Calculated properties

According to optB86b-vdW, InS (indium(II) sulfide) in Fm3̄m has a formation energy of -0.6 eV/atom. Measurements on InS (Pnnm) find a formation enthalpy of -133.9 kJ/mol (298 K).
At the MACE-MPA-0 (machine-learned potential) level, FeTh₂N₃ in Immm shows a formation energy of -1.3 eV/atom.
At the MACE-MPA-0 (machine-learned potential) level, Hf2ZrSiO8 in P-4m2 shows a formation energy of -3.1 eV/atom.
At the r2SCAN+SOC level, PtZrS₄ in P1̄ (remark: doubtful: it includes the strain energy of another functional's geometry) shows a formation energy of -1.1 eV/atom.
At the r2SCAN+SOC level, AlTi₃Ge in Pm3̄m (remark: doubtful: it includes the strain energy of another functional's geometry) shows a formation energy of 0.2 eV/atom.
At the PBE+D3(BJ) level, GaSb₃Se₃Te₃ in Cm shows a formation energy of -0.2 eV/atom.
According to GGA-PBE, BiAs₃Se₂Te₄ in Imm2 (remark: doubtful: it includes the strain energy of another functional's geometry) has a formation energy of 0.1 eV/atom.
According to MACE-MPA-0 (machine-learned potential), LiHZnP₂O₇ in P1̄ has a formation energy of -2.1 eV/atom.
At the GGA-PBE level, Sc₂Sb₂SeTe₅ in Pm shows a formation energy of -0.7 eV/atom.
According to rSCAN, Ga₅InP₃Sb₃ in Cm (remark: doubtful: it includes the strain energy of another functional's geometry) has a formation energy of -0.3 eV/atom.
According to PET-MAD-S 1.6+D3(BJ) (machine-learned potential), Al₂Ga₂InSb₅ in Cm has a formation energy of -0.2 eV/atom.
At the vdW-DF-cx level, HgNSe₃ in C2/m shows a formation energy of 0.3 eV/atom.